Computed values

β-Sn in I41/amd / rev-vdW-DF2 / lowest optical phonon at the zone centre (negative if imaginary): 41.41 cm⁻¹
WGeSi in Cm / PET-OMat-S (machine-learned potential) / lowest optical phonon at the zone centre (negative if imaginary): 111.0 cm⁻¹
hexagonal close-packed Ti, [0001]–[1-100] shear strain: +5.4% / revPBE / lowest optical phonon at the zone centre (negative if imaginary): 125.5 cm⁻¹
WMoSe4 in Pmmn / GFN1-xTB (tight binding) / lowest optical phonon at the zone centre (negative if imaginary): 20.86 cm⁻¹
Ga2PSb in R3m, under 8 GPa / PET-MAD-S 1.6 (machine-learned potential) / lowest optical phonon at the zone centre (negative if imaginary): 50.12 cm⁻¹
HfGeSiO6 in P2 / GGA-PBEsol / lowest optical phonon at the zone centre (negative if imaginary): -79.26 cm⁻¹
Sc2GaAlSe6 in Cm / SevenNet-l3i5+D3(BJ) (machine-learned potential) / lowest optical phonon at the zone centre (negative if imaginary): 43.15 cm⁻¹
FeAl in Pm-3m, +1% uniaxial strain along [001] / GGA-PBEsol / lowest optical phonon at the zone centre (negative if imaginary): 357.0 cm⁻¹